Cu2AlBSe4 [I-4]
functional: MS2
remark: doubtful: it includes the strain energy of another functional's geometry
energy of mixing from CuBSe2 and CuAlSe2 in the I-42d structure: 10.23 meV/atom